DFT results

Calculations on cubic CuI (110) on top of cubic Y2O3 (110) with r²SCAN+rVV10 with HSE06 band edges yield a valence offset (film less substrate) of 1.86 eV and a conduction offset (film less substrate) of -1.27 eV.
With r²SCAN+rVV10 with HSE06 band edges, we obtain for cubic NaBr (100) on top of tetragonal CdSnAs2 (110), fit 3 a valence offset (film less substrate) of -2.39 eV and a conduction offset (film less substrate) of 2.76 eV.
With r²SCAN+rVV10 with HSE06 band edges, we obtain for P63/mmc BN(0001) on I4/mmm Bi2O2Se(112), fit 2 a valence offset (film less substrate) of -1.43 eV and a conduction offset (film less substrate) of 3.14 eV.
Calculations on R-3c AlF3(01-12) on R-3c GaF3(01-12) with r²SCAN+rVV10 with HSE06 band edges yield a valence offset (film less substrate) of 0.216 eV and a conduction offset (film less substrate) of 3.20 eV.
With r²SCAN+rVV10 with HSE06 band edges, we obtain for P63/mmc MoTe2(0001) on F-43m BeS(110), fit 3 a valence offset (film less substrate) of 2.20 eV and a conduction offset (film less substrate) of -0.674 eV.
Calculations on cubic CaF2 (111) on top of cubic RbF (100) with r²SCAN+rVV10 with HSE06 band edges yield a valence offset (film less substrate) of -0.443 eV and a conduction offset (film less substrate) of 1.31 eV.
With r²SCAN+rVV10 with HSE06 band edges, we obtain for trigonal CaMg2N2 (10-11) on top of rhombohedral RbHoSe2 (10-11), fit 3 (remark: 4f levels left out) a valence offset (film less substrate) of 1.85 eV and a conduction offset (film less substrate) of 2.59 eV.
Calculations on cubic SrSe (100) on top of cubic LaP (100) with r²SCAN+rVV10 with HSE06 band edges yield a valence offset (film less substrate) of -1.28 eV and a conduction offset (film less substrate) of 1.58 eV.
With r²SCAN+rVV10 with HSE06 band edges, we obtain for cubic BaZrO3 (100) on top of monoclinic As2Se3 (010) a valence offset (film less substrate) of -0.978 eV and a conduction offset (film less substrate) of 1.74 eV.
With r²SCAN+rVV10 with HSE06 band edges, we obtain for Fm-3m KCl(100) on P213 FeSi(100) a valence offset (film less substrate) of -3.83 eV and a conduction offset (film less substrate) of 1.31 eV.
With r²SCAN+rVV10 with HSE06 band edges, we obtain for P-3m1 MgBr2(0001) on P-3m1 La2O3(0001), fit 2 a valence offset (film less substrate) of -1.86 eV and a conduction offset (film less substrate) of -1.67 eV.
With r²SCAN+rVV10 with HSE06 band edges, we obtain for monoclinic BiVO4 (010) on top of ferroelectric orthorhombic HfO2 (100) a valence offset (film less substrate) of 0.668 eV and a conduction offset (film less substrate) of -2.23 eV.